First-principles data

Task: estimate the r2SCAN result for Gd2Ge2In (P4/mbm).
Answer: largest atomic moment 7.12 μB, magnetisation 0.00 T, size of the spin polarisation at Fermi level 0.00 % and lead of parallel spins over the best other order -22.4 meV per magnetic atom

Task: estimate the r2SCAN result for CrSi3 (P-1).
Answer: net magnetic moment 0.0 μB/atom

Task: estimate the r2SCAN result for AlAu3O4 (Cmmm).
Answer: theoretical band gap 0.1 eV

Task: estimate the r²SCAN+rVV10 result for monoclinic Bi2Rh.
Answer: net magnetic moment 0.0 μB/atom

Q: What does r2SCAN give for an Al3Ca2Mn(20-3) slab (C2)?
A: The surface energy is 1.1 J/m2.

Task: estimate the r2SCAN result for Ag3InGeO5 (Cm).
Answer: density 7.32 g/cm³, energy above competing phases 49 meV/atom and cohesive energy 3.95 eV/atom

Q: What does r²SCAN+U give for CoMn2WO6 (R3)?
A: The net magnetic moment is 0.0 μB/atom.

Task: estimate the r²SCAN+U result for CrLiMgO4V (P2/m).
Answer: net magnetic moment 0.0 μB/atom

Q: What does HSE06 give for cubic AlF6K3?
A: The theoretical band gap is 8.7 eV.

Q: What does r2SCAN give for a Ba3LiNb4O15Ru(010) slab (Pmc2_1)?
A: The surface energy is 0.9 J/m2.

Task: estimate the r²SCAN+rVV10 result for BiInNb3 (R-3m).
Answer: density 9.28 g/cm³, energy above competing phases 177 meV/atom, cohesive energy 5.02 eV/atom and states at Fermi level 0.81 per eV per atom

Q: What does r²SCAN+rVV10 give for Ca2S4Sn (Cmmm)?
A: The density is 3.12 g/cm³, the energy above competing phases is 31 meV/atom and the cohesive energy is 4.50 eV/atom.
Experiment gives Ca2S4Sn (orthorhombic, Pnma) a density of 2.9256 g/cm³ (calculated from X-ray cell).